We ran r²SCAN+rVV10 on Ga/Te site exchange in Ga2TeSe2 (space group I4_1md) (charge: 0) and found that its energy to exchange two nearby atoms is 4.27 eV.
When Al and C on each other's sites in rhombohedral Al4C3 (space group R-3m) (charge: 0) is calculated with r²SCAN (remark: ends as another defect, in which an exchanged atom lies far from the site that it was given), the energy to exchange two nearby atoms is 6.35 eV.
We ran r²SCAN on Ge/Ru site exchange in Ru2Ge3 (space group P-4c2) (charge: 0) and found that its energy to exchange two nearby atoms is 4.64 eV.
We ran r²SCAN+rVV10 on Ge/Se site exchange in cristobalite-like GeSe2 (space group I-42d) (charge: 0) and found that its energy to exchange two nearby atoms is 3.10 eV.
When Cu and Hg on each other's sites in wurtzite-stannite Cu2HgGeS4 (space group Pmn21) (charge: 0) is calculated with r²SCAN, the energy to exchange two nearby atoms is 0.35 eV.
When Cu/Mg site exchange in wurtzite-stannite MgCu2SiS4 (charge: 0) is calculated with r²SCAN, the energy to exchange two nearby atoms is 0.35 eV.
We ran r²SCAN on Cu/V site exchange in V4Cu3S8 (space group Cm) (charge: 0) and found that its energy to exchange two nearby atoms is 1.00 eV.
When Sn/V site exchange in VSnO2 (space group C2/m) (charge: 0) is calculated with r²SCAN+U, the energy to exchange two nearby atoms is 1.16 eV.
When Ir/Si site exchange in Ir3Si (space group I4/mcm) (charge: 0) is calculated with r²SCAN, the energy to exchange two nearby atoms is 2.26 eV.
When Ti/V site exchange in V2TiO7 (space group Pa-3) (charge: 0) is calculated with r²SCAN, the energy to exchange two nearby atoms is 1.33 eV.
When Cd/Zn site exchange in ZnCdSr2O2Se2 (space group P3m1) (charge: 0) is calculated with r²SCAN, the energy to exchange two nearby atoms is -0.01 eV.
When Be and Cu on each other's sites in CuBe (space group Pm-3m) (charge: 0) is calculated with r²SCAN, the energy to exchange two nearby atoms is 0.73 eV.